| Compound | Case | Functional | Remark | Result |
|---|---|---|---|---|
| elementary step HCHO* → CH2* + O* over Ru(0001) in the presence of 1.3 adsorbed PhEt molecules per nm² | 1.59 nm² cell, PhEt: ethylbenzene | harmonic transition-state theory on rev-vdW-DF2 | this method missed its lab check on clean surfaces' barriers | log10 k_fwd (s⁻¹) at 200 °C 2.4; log10 k_fwd (s⁻¹) at 300 °C 4.3; log10 k_fwd (s⁻¹) at 400 °C 5.6; log10(k_rev/s⁻¹) at 300 °C, per site at unit coverages -4.9 |
| reaction Rh(cod)(Cp)* → Rh(cod)* + (Cp)* on Rh(111) precovered with 7.6 CO per nm² | 1.57 nm² cell, cod: 1,5-cyclooctadiene | harmonic transition-state theory on RPBE//rev-vdW-DF2 | the path may rise further; only an estimate, as no saddle converged; may be too fast, as any rise to the separated fragments isn't counted; the reactant is unbound in this method, so this means little | log10 k_fwd (s⁻¹) at 200 °C 8.0; log10 k_fwd (s⁻¹) at 300 °C 8.7; log10 k_fwd (s⁻¹) at 400 °C 9.3 |
| dissociation of adsorbed SiHF into adsorbed SiF and H on Ir(100) | - | harmonic transition-state theory on r2SCAN+rVV10//rev-vdW-DF2 | the same calculation in rev-vdW-DF2 missed its lab check on barriers; the saddle is mainly another motion than the bond's breaking | log10 k_fwd (s⁻¹) at 200 °C 12.4; log10 k_fwd (s⁻¹) at 300 °C 12.4; log10 k_fwd (s⁻¹) at 400 °C 12.4; log10(k_rev/s⁻¹) at 300 °C, per site at unit coverages -3.8 |